Formula, Space group, Case, Method, Remark, Ballistic conductance [G₀], Ballistic conductance per cross-sectional area [×10¹⁵ S/m²], Ratio to the bulk's ballistic conductance per area, Ratio to the bulk's conductivity (at the same constant relaxation time)
tungsten silicide, I4/mmm, "unsupported nanowire of diameter 0.95 nm with its axis along [110], made, 24 atoms/cell, cell formula W₈Si₁₆, 300 K, I ∥ wire axis", PBEsol + non-self-consistent spin-orbit coupling on rescaled r2SCAN geometries, not checked against measurements; partly reconstructed from the ideal cut, 2.48, 0.272, 2.06, 0.800
rhodium monosilicide, P2₁3, "unsupported nanowire of diameter 0.59 nm with its axis along [100], made, 10 atoms/cell, cell formula Rh₅Si₅, 300 K, I ∥ wire axis", PBEsol + non-self-consistent spin-orbit coupling on rescaled r2SCAN geometries, not checked against measurements; partly reconstructed from the ideal cut, 1.00, 0.284, 2.97, 6.29
gold, Fm3̄m, "unsupported nanowire of diameter 0.99 nm with its axis along [111], made, 31-atom repeat unit, axial transport at 300 K", PBEsol on rescaled r2SCAN geometries, not checked against measurements, 7.87, 0.818, 0.956, 0.586
iridium, Fm3̄m, "unsupported nanowire of diameter 0.81 nm with its axis along [111], made, 24-atom repeat unit, axial transport at 300 K", PBEsol on rescaled r2SCAN geometries, not checked against measurements; functionals differ widely on its moments; the k-mesh may miscount a channel, 3.67, 0.559, 0.290, 0.0478